Simulation summary

- (0001)-oriented AlN with NH2 (θ = 0.75) and NH3 (θ = 0.25) preadsorbed on separate top Al atoms, plus HCl adsorbed at an areal density of 2.0 × 10¹⁴ cm⁻², 1.00 nm² cell: r2SCAN+rVV10 (remark: a rebuilt layer, which a real surface needn't reach; from a provisional projection; the polar slab has an unscreened field) mean ICOHP of the intact N–Al back bonds before modification, for surface N bonded to 1 H of the added atoms -5.73 eV, back-bond strength as mean ICOHP after modification, intact N–Al bonds of surface N bonded to 1 added H -5.57 eV